First-principles data

* MoSSe, two-dimensional structure, +3% equibiaxial in-plane strain: DFT (LDA) (remark: doubtful) ionization potential 5.55 eV
* MoW2S6, two-dimensional structure, +2.4% in-plane uniaxial strain perpendicular to the shortest lattice vector: DFT-r2SCAN ionization potential 5.97 eV
* GaInS2, two-dimensional structure: DFT-PBEsol (remark: doubtful) ionization potential 6.57 eV
* BiSbSe3, two-dimensional structure: DFT-r2SCAN (remark: doubtful) ionization potential 5.84 eV
* GeBiInTe4, sheet: PBE0 (remark: doubtful) ionization potential 5.57 eV
* InSbSeTe2, sheet, +1% biaxial strain in its plane: HSEsol (remark: doubtful) ionization potential 5.97 eV
* GaS, sheet: PBE0@PBE ionization potential 7.17 eV
* Bi5SbSeTe8, two-dimensional structure, +2% equibiaxial in-plane strain: DFT-PBE ionization potential 5.37 eV
* CrSBr, sheet, +1.2% uniaxial strain in its plane, at right angles to a shortest lattice vector: DFT-r2SCAN ionization potential 6.62 eV
* LiSbSe2, sheet, +1% biaxial strain in its plane: HSE06+D3(BJ) (remark: doubtful: the step to a band edge, which was taken from another method's bands, may not hold here) ionization potential 4.76 eV
* Sn2ZrS6, two-dimensional structure, at the lattice parameters of ZrSn2Se6: DFT-PBE ionization potential 6.76 eV
* GeSe (germanium selenide), two-dimensional structure, +1.5% equibiaxial in-plane strain: DFT-r2SCAN ionization potential 4.47 eV
* WAsBr, two-dimensional structure, +2% equibiaxial in-plane strain: rev-vdW-DF2 (remark: doubtful) ionization potential 5.77 eV
* PbSn3O4, sheet, -1.2% uniaxial strain along a shortest lattice vector: HSE06@PBE (remark: doubtful) ionization potential 5.32 eV
* GaTe (gallium telluride), two-dimensional structure, +1.5% equibiaxial in-plane strain: rev-vdW-DF2 ionization potential 5.34 eV
* MoWS4, two-dimensional structure, +0.75% uniaxial strain along the shortest lattice vector: DFT-PBEsol ionization potential 5.87 eV